{"compound": "MgTe0.25S0.75/indium phosphide interface, pseudomorphic on InP(110)", "method": "HSE06 + SOC", "valence-band edge of the first layer above that of the second layer [eV]": -0.848, "calculated band gap Eg of the first layer [eV]": 3.03, "calculated band gap Eg of the second layer [eV]": 1.38}
{"compound": "Al0.875In0.125N/Ga0.4375Al0.5625N interface, pseudomorphic on GaN(0001)", "method": "HSE06 + SOC", "remark": "this method failed a lab check: barrier for holes", "valence-band edge of the first layer above that of the second layer [eV]": -0.127}